First-principles data

BaSr3Ni2 [C2/m] / r2SCAN+rVV10 / formation energy from the elements 0.03 eV per atom
Al2 Ca3 Ni7 [No. 166] / r2SCAN / volume 15.0 Å³ per atom
Li3TiV4O8 [C2/m] / r2SCAN+U / volume 9.2 Å³ per atom
Tl2Cr2USe6 [C2/m] / HSE06 / computed direct band gap 1.17 eV